Computed values

Task: estimate the HSE result for Hf-for-Si substitution near the HfO2/Si(001) interface (interface 2: lower (001) Si face in contact with HfO2, site 0.4 Å inside a-HfO2, coordinated by 2 O + 2 Si) (remark: one site in one model; includes a wider rearrangement of the stack; this method missed its lab check; includes rebonding).
Answer: vertical charge transition level above the Si VBM (charge 0 → +1) 0.08 eV, reorganization energy in the final charge state, q = 0 → +1 0.32 eV and total mass-weighted displacement, +1/0 5.3 amu^½ Å

Q: What does HSE give for N on O's site near the interface of SiO2 on Si(001) (distance to interface 2 = 5.5 Å, in a-SiO2, Si coordination number 2) (remark: one site in one model; this method missed its lab check)?
A: The vertical charge transition level above the Si VBM (charge 0 → -1) is 1.20 eV, the reorganization energy in the final charge state, q = 0 → -1 is 1.13 eV and the total mass-weighted displacement, 0/-1 is 2.2 amu^½ Å.

Task: estimate the HSE result for interstitial H near the interface of Al2O3 on Si(001) (3.7 Å into the Si from interface 1, the upper (001) face of Si against Al2O3, bonded to 2 Si at charge +1, bonded to 1 Si at charge -1) (remark: one site in one model; this method missed its lab check; includes rebonding).
Answer: vertical charge transition level above the Si VBM (charge -1 → 0) 0.33 eV, reorganization energy in the final charge state, q = -1 → 0 0.48 eV and total mass-weighted displacement, 0/-1 5.8 amu^½ Å